[r²SCAN+rVV10] SiH2(NEt2)2 adsorbed on bare Mo(110), molecular adsorption, coverage 0.65 nm⁻² (remark: at best metastable, as a reacted form is lower in r2SCAN+rVV10): minimum Si-Mo distance between adsorbate Si and surface Mo = 2.49 angstrom, minimum N-Mo distance between adsorbate N and surface Mo = 2.57 angstrom, minimum H-Mo distance between adsorbate H and surface Mo = 1.82 angstrom, maximum change in Si–H bond length upon adsorption = 0.188 angstrom, maximum change in Si–N bond length upon adsorption = 0.102 angstrom, maximum change in C–N bond length upon adsorption = 0.031 angstrom